Computed values

LaYAl2O6 [Imm2], +3.6% shear strain between [001] and [100]
functional: HSE06@PBE
computed energy band gap: 6.08 eV

trigonal InGaSb2 [P3m1], -1% (0001) biaxial strain
functional: PBEsol
unit-cell edge length a: 4.399 Å
cell length c: 7.373 Å
theoretical density: 5.751 g/cm3
avg. NN distance rNN: 2.684 Å
shortest In–X distance (X in the first shell): 2.755 Å
largest In–ligand distance in the first coordination shell: 2.809 Å